4H-silicon carbide, (V_Si–O_C) defect complex, 4H polytype, charge 0, spin 1, on the hexagonal site of C and the quasi-cubic site of Si, about Cs symmetry, nucleus: Si with 4 C at 1.82 to 1.90 Å, 1.82 Å from the atom with the most spin, mean of 2 alike, the lower in isotropic coupling's size of 2 such / DD-PBE0 on HSE06 geometries / local spin population from Voronoi analysis: 0.009 electrons
baddeleyite (zirconium oxide), (V_O–C_O) defect complex, charge +1, spin 1/2, on the O site with 4 Zr at a mean 2.21 Å and the O site with 3 Zr at a mean 2.09 Å, about C1 symmetry, nucleus: O with 4 Zr at 2.16 to 2.27 Å, 2.62 Å from the atom with the most spin / r2SCAN on HSE06 geometries (remark: this charge is never the stable one) / local spin population from Voronoi analysis: 0.059 electrons
diamond cubic Si (Fd-3m), interstitial Ta, charge +1, spin 1, about C3v symmetry, nucleus: Si with 4 Si at 2.33 to 2.44 Å and 1 Ta at 2.49 Å, 2.49 Å from the atom with the most spin, mean of 3 alike / PBEsol on HSE06 geometries (remark: the ground state is unsure; sensitive to the k-mesh) / local spin population from Voronoi analysis: 0.050 electrons
monoclinic HfO2 (P21/c), Ti on Hf's site next to a vacancy of O, charge -1, spin 1/2, on the O site with 3 Hf at a mean 2.08 Å, about C1 symmetry, nucleus: O with 2 Hf at 2.02 to 2.09 Å and 1 Ti at 2.04 Å, 2.04 Å from the atom with the most spin / r2SCAN on HSE06 geometries / local spin population from Voronoi analysis: 0.010 electrons
InGaZnO4 (P2/m), interstitial F, Ga and Zn ordered in rows, charge +2, spin 3/2, about Cs symmetry, nucleus: In with 6 O at 2.14 to 2.25 Å, 6.61 Å from the atom with the most spin, mean of 2 alike / HSE06 / local spin population from Voronoi analysis: -0.001 electrons
wurtzite gallium(III) nitride (P6₃mc), Feᵢ, charge +1, spin 3/2, about C3v symmetry, nucleus: Ga with 4 N at 1.92 to 2.01 Å and 1 Fe at 2.53 Å, 2.53 Å from the atom with the most spin, mean of 3 alike / DD-PBE0 on HSE06 geometries / local spin population from Voronoi analysis: 0.000 electrons
beta-silicon nitride, Auᵢ, charge 0, spin 1/2, about C3h symmetry, nucleus: Au with 9 N at 2.54 to 2.88 Å and 3 Si at 2.70 Å, part of the defect and with the most spin / DD-PBE0 on HSE06 geometries / local spin population from Voronoi analysis: 0.445 electrons
zincblende gallium(III) phosphide, (V_P–V_Ga) defect complex, charge -1, spin 1/2, about Cs symmetry, nucleus: Ga with 4 P at 2.36 to 2.38 Å, 3.75 Å from the atom with the most spin, mean of 2 alike / HSE06 (remark: this charge is never the stable one) / local spin population from Voronoi analysis: 0.011 electrons / integrated s spin density inside the atomic PAW sphere: 0.003 electrons / p-projected spin magnetization within the atom's PAW sphere: 0.005 electrons / integrated d spin density inside the atomic PAW sphere: 0.002 electrons
alpha-quartz silicon dioxide (P3₂21), (F_O–C_Si) defect complex, charge 0, spin 1/2, about C1 symmetry, nucleus: Si with 4 O at 1.61 to 1.64 Å, 2.66 Å from the atom with the most spin / PBEsol on HSE06 geometries / local spin population from Voronoi analysis: 0.006 electrons
hexagonal lanthanum(III) oxide (P-3m1), Al_La, charge +1, spin 1/2, about Cs symmetry, nucleus: La with 7 O at 2.35 to 2.77 Å, 4.98 Å from the atom with the most spin, mean of 2 alike / HSE06 / local spin population from Voronoi analysis: 0.000 electrons
sinoite (disilicon dinitride oxide), (Hᵢ–F_O) defect complex, charge -1, spin 1/2, about Cs symmetry, nucleus: Si with 1 H at 1.76 Å, 3 N at 1.79 to 1.81 Å, 1 F at 1.90 Å and 1 Si at 2.47 Å, with the most spin, mean of 2 alike / PBEsol on HSE06 geometries (remark: this charge is never the stable one) / local spin population from Voronoi analysis: 0.230 electrons
C (Fd-3m), Mg on C's site, charge 0, spin 1, about C3v symmetry, nucleus: C with 4 C at 1.53 to 1.55 Å, 2.3 Å from the atom with the most spin, mean of 9 alike / r2SCAN on HSE06 geometries / local spin population from Voronoi analysis: 0.037 electrons